## Ba2CuO3 in Immm
PBEsol+DMFT results
largest lasting moment of a d shell in the paramagnet: 0.053 μB
largest instantaneous moment of a d shell: 0.688 μB

## MnCo3Ga2 (010) surface in Cmmm, d_slab = 5.9 Å
PBEsol+DMFT results
largest lasting moment of a d shell in the paramagnet: 2.893 μB
largest instantaneous moment of a d shell: 3.210 μB

## TiCo3Al2 (010) surface in Cmmm, d_slab = 12.2 Å
PBEsol+DMFT results
largest lasting moment of a d shell in the paramagnet: 0.232 μB
largest instantaneous moment of a d shell: 1.603 μB
mass enhancement of the quasiparticles: 1.425

## Mn3Fe8Si5 in Pm-3m
PBEsol+DMFT results
largest lasting moment of a d shell in the paramagnet: 2.710 μB
largest instantaneous moment of a d shell: 3.042 μB